monoclinic HfO2, C_O-La_Hf complex, 3-fold Hf-coordinated O site, mean distance 2.08 Å, total magnetic moment 1 μB for q = +2 and 2 μB for q = +1, metastable configuration for q = +1 by r²SCAN (remark: it has rearranged away from the named sites; one charge is never the lowest (negative U)) => mass-weighted atomic displacement between the relaxed +2 and +1 charge states 2.82 amu^½ Å, largest single-atom relaxation between charge states +2 and +1 0.19 angstrom
4H-CSi, B_C-Mg_Si complex, C(k) and Si(k) sites, spin moment 0 μB in the -1 charge state and 1 μB in the -2 charge state, with the -1 state in a metastable geometry by r²SCAN => mass-weighted atomic displacement between the relaxed -1 and -2 charge states 0.75 amu^½ Å, largest single-atom relaxation between charge states -1 and -2 0.12 angstrom
alpha-Al2O3 (R-3c), Ga on Al's site next to interstitial H, net spin 0 μB at charge +1 and 1 μB at charge 0, in a metastable form at charge 0 by HISS (remark: one charge is never the lowest (negative U)) => mass-weighted atomic displacement between the relaxed +1 and 0 charge states 2.47 amu^½ Å, largest single-atom relaxation between charge states +1 and 0 0.48 angstrom
ZrSiO4 (I41/amd), Al on Si's site, net spin 1 μB at charge 0 and 0 μB at charge -1 by HSE06 (remark: the same atoms are lower as another defect) => mass-weighted atomic displacement between the relaxed 0 and -1 charge states 2.38 amu^½ Å, largest single-atom relaxation between charge states 0 and -1 0.18 angstrom
cubic AsB (F-43m), point defect Fe_B, total spin moment of 5 μB in the 0 charge state and 4 μB in the -1 charge state by DD-r2SCAN (remark: the spin is unsure) => mass-weighted atomic displacement between the relaxed 0 and -1 charge states 0.58 amu^½ Å, largest single-atom relaxation between charge states 0 and -1 0.02 angstrom
Si, Pt_Si-F_i complex, N↑ − N↓ equivalent to 0 μB at q = +1 and 1 μB at q = 0, higher-lying local minimum at q = +1 by DD-r2SCAN => mass-weighted atomic displacement between the relaxed +1 and 0 charge states 1.57 amu^½ Å, largest single-atom relaxation between charge states +1 and 0 0.09 angstrom
A-La2O3, point defect N_O, total spin moment of 0 μB in the +5 charge state and 1 μB in the +4 charge state by DD-r2SCAN (remark: an unsure charge correction) => mass-weighted atomic displacement between the relaxed +5 and +4 charge states 3.59 amu^½ Å, largest single-atom relaxation between charge states +5 and +4 0.17 angstrom
diamond (C), point defect B_i, N↑ − N↓ equivalent to 0 μB at q = -1 and 1 μB at q = -2, higher-lying local minimum at q = -1 by HISS (remark: the same atoms are lower as another defect) => mass-weighted atomic displacement between the relaxed -1 and -2 charge states 0.82 amu^½ Å, largest single-atom relaxation between charge states -1 and -2 0.11 angstrom
GaP, vanadium dopant on a Ga site, total spin moment of 2 μB in the 0 charge state and 3 μB in the -1 charge state by HSE06 => mass-weighted atomic displacement between the relaxed 0 and -1 charge states 2.05 amu^½ Å, largest single-atom relaxation between charge states 0 and -1 0.18 angstrom
AlN, Ca_Al-V_N complex, total spin moment of 1 μB in the -1 charge state and 0 μB in the -2 charge state by DD-r2SCAN => mass-weighted atomic displacement between the relaxed -1 and -2 charge states 2.37 amu^½ Å, largest single-atom relaxation between charge states -1 and -2 0.20 angstrom
cubic O3Y2 (Ia-3), point defect Cu_Y, 6-fold O-coordinated Y site, mean distance 2.28 Å, total magnetic moment 2 μB for q = 0 and 1 μB for q = -1, metastable configuration for q = -1 by r²SCAN => mass-weighted atomic displacement between the relaxed 0 and -1 charge states 3.05 amu^½ Å, largest single-atom relaxation between charge states 0 and -1 0.40 angstrom
rutile (O2Ti), point defect Rh_Ti, total spin moment of 3 μB in the +2 charge state and 2 μB in the +1 charge state by r²SCAN (remark: depends on the cell's size) => mass-weighted atomic displacement between the relaxed +2 and +1 charge states 1.96 amu^½ Å, largest single-atom relaxation between charge states +2 and +1 0.10 angstrom
β-N4Si3 (P63/m), Hf_Si-Mg_Si complex, N↑ − N↓ equivalent to 1 μB at q = +1 and 0 μB at q = 0, higher-lying local minimum at q = 0 by HSE06 => mass-weighted atomic displacement between the relaxed +1 and 0 charge states 1.20 amu^½ Å, largest single-atom relaxation between charge states +1 and 0 0.13 angstrom
alpha-quartz SiO2 (P3221), vacancy of O next to a vacancy of O, net spin 0 μB at charge +2 and 1 μB at charge +1 by DD-r2SCAN (remark: one charge is never the lowest (negative U); an unsure charge correction) => mass-weighted atomic displacement between the relaxed +2 and +1 charge states 3.23 amu^½ Å, largest single-atom relaxation between charge states +2 and +1 0.53 angstrom
CaF2 (Fm-3m), point defect La_Ca, total spin moment of 0 μB in the -1 charge state and 1 μB in the -2 charge state by HISS => mass-weighted atomic displacement between the relaxed -1 and -2 charge states 1.82 amu^½ Å, largest single-atom relaxation between charge states -1 and -2 0.12 angstrom
baddeleyite (O2Zr), point defect Sr_Zr, total spin moment of 1 μB in the +1 charge state and 0 μB in the 0 charge state by DD-r2SCAN (remark: the same atoms are lower as another defect) => mass-weighted atomic displacement between the relaxed +1 and 0 charge states 3.11 amu^½ Å, largest single-atom relaxation between charge states +1 and 0 0.28 angstrom
interstitial H near the a-Al2O3/a-Si3N4 interface, site in a-Si3N4 at 1.1 Å from interface no. 2, bound to 1 O in the +1 state and to 1 Al plus 1 Si in the -1 state by HSE06 (remark: one site in one model; its depth differs with its charge; this method missed its lab check; includes rebonding) => ΔQ between the relaxed geometries of charge states +1 and -1 7.7 amu^½ Å
ordered Hf0.5Zr0.5O2 (Pc), point defect N_O, on the O sublattice with 2 Hf and 1 Zr neighbours, average bond length 2.11 Å, total magnetization 1 μB for q = 0 and 0 μB for q = -1, in a metastable structure at q = -1 by HISS (remark: one charge is never the lowest (negative U)) => mass-weighted atomic displacement between the relaxed 0 and -1 charge states 2.87 amu^½ Å, largest single-atom relaxation between charge states 0 and -1 0.14 angstrom
MgO, point defect B_Mg, total spin moment of 1 μB in the 0 charge state and 0 μB in the -1 charge state by HISS => mass-weighted atomic displacement between the relaxed 0 and -1 charge states 4.16 amu^½ Å, largest single-atom relaxation between charge states 0 and -1 0.64 angstrom
AsGa, Si_As-V_Ga complex, total spin moment of 1 μB in the -1 charge state and 0 μB in the -2 charge state by DD-r2SCAN (remark: one charge is never the lowest (negative U)) => mass-weighted atomic displacement between the relaxed -1 and -2 charge states 2.19 amu^½ Å, largest single-atom relaxation between charge states -1 and -2 0.09 angstrom
beta-Ga2O3 (C2/m), point defect Au_Ga, at the Ga site with 6 O neighbors (average distance 2.00 Å), spin moment 1 μB in the -1 charge state and 0 μB in the -2 charge state by HISS (remark: it has rearranged away from the named sites) => mass-weighted atomic displacement between the relaxed -1 and -2 charge states 14.36 amu^½ Å, largest single-atom relaxation between charge states -1 and -2 0.98 angstrom
zinc-blende SZn, point defect Co_Zn, total spin moment of 3 μB in the 0 charge state and 2 μB in the -1 charge state by HSE06 => mass-weighted atomic displacement between the relaxed 0 and -1 charge states 2.09 amu^½ Å, largest single-atom relaxation between charge states 0 and -1 0.15 angstrom
Ge, P_Ge-P_Ge complex, total spin moment of 1 μB in the +1 charge state and 0 μB in the 0 charge state by HSE06 (remark: the pair isn't bound at some charges) => mass-weighted atomic displacement between the relaxed +1 and 0 charge states 2.67 amu^½ Å, largest single-atom relaxation between charge states +1 and 0 0.13 angstrom
InGaZnO4 (P2/m), W on In's site next to interstitial O, with its cations ordered, on the In site with 6 O neighbours at a mean 2.19 Å, net spin 1 μB at charge +2 and 0 μB at charge +1, in a metastable form at charge +1 by DD-r2SCAN (remark: one charge is never the lowest (negative U)) => mass-weighted atomic displacement between the relaxed +2 and +1 charge states 4.94 amu^½ Å, largest single-atom relaxation between charge states +2 and +1 0.23 angstrom
hexagonal BN, point defect H_i, total spin moment of 0 μB in the +1 charge state and 1 μB in the 0 charge state by DD-r2SCAN (remark: one charge is never the lowest (negative U)) => mass-weighted atomic displacement between the relaxed +1 and 0 charge states 2.14 amu^½ Å, largest single-atom relaxation between charge states +1 and 0 0.58 angstrom
wurtzite GaN (P63mc), In on Ga's site next to interstitial N, net spin 1 μB at charge +2 and 2 μB at charge +1 by DD-r2SCAN (remark: the pair isn't bound at some charges) => mass-weighted atomic displacement between the relaxed +2 and +1 charge states 2.28 amu^½ Å, largest single-atom relaxation between charge states +2 and +1 0.16 angstrom
interstitial O near the interfaces of ZrO2 on an interfacial SiO2 layer on Si(001), 0.2 Å into the amorphous SiO2 from interface 3, the second interface of SiO2 with ZrO2, bonded to 1 O + 2 Zr at charge 0, bonded to 2 Zr at charge -2 by HSE06 (remark: one site in one model; one charge is only metastable; the defect moves or rebonds away from this site; not converged with the cell's size; its depth differs with its charge; this method missed its lab check; includes rebonding) => ΔQ between the relaxed geometries of charge states -1 and -2 14.4 amu^½ Å
interstitial O near the a-Hf0.5Zr0.5O2/a-SiO2 interface, depth 4.0 Å in a-Hf0.5Zr0.5O2 from interface 1, q = +2: 3 Hf and 1 O neighbours, q = -2: 1 Hf and 1 Si neighbours by HSE06 (remark: one site in one model; a metastable level; includes a wider rearrangement of the stack; the defect moves or rebonds away from this site; not converged with the cell's size; its depth differs with its charge; this method missed its lab check; includes rebonding) => ΔQ between the relaxed geometries of charge states 0 and -1 30.9 amu^½ Å
near-interfacial interstitial H in a stack of nitrided SiO2 on the polar faces of 4H-SiC, 0.3 Å into the a-SiO2 film from interface 2 (C-polar 4H-SiC(000-1) in contact with nitrided SiO2), 1-fold N-coordinated at charge +1, 1-fold C-coordinated at charge -1 by HSE06 (remark: one site in one model; includes a wider rearrangement of the stack; its rebonding leaves an atom further out short of a bond; this method missed its lab check; includes rebonding) => ΔQ between the relaxed geometries of charge states +1 and -1 11.1 amu^½ Å
Hf replacing Si near the interface of HfO2 on Si(001), 8.1 Å into the Si from interface 2, the lower (001) face of Si against HfO2, at a site bonded to 4 Si by HSE06 (remark: one site in one model; one charge is only metastable; includes a wider rearrangement of the stack; its depth differs with its charge; includes rebonding) => ΔQ between the relaxed geometries of charge states +2 and 0 29.4 amu^½ Å
zircon-type HfO4Si, point defect Sc_Hf, total spin moment of 1 μB in the 0 charge state and 0 μB in the -1 charge state by DD-r2SCAN (remark: the same atoms are lower as another defect) => mass-weighted atomic displacement between the relaxed 0 and -1 charge states 2.98 amu^½ Å, largest single-atom relaxation between charge states 0 and -1 0.24 angstrom
rutile O2Sn, point defect In_Sn, total spin moment of 2 μB in the +1 charge state and 1 μB in the 0 charge state by DD-r2SCAN => mass-weighted atomic displacement between the relaxed +1 and 0 charge states 3.50 amu^½ Å, largest single-atom relaxation between charge states +1 and 0 0.18 angstrom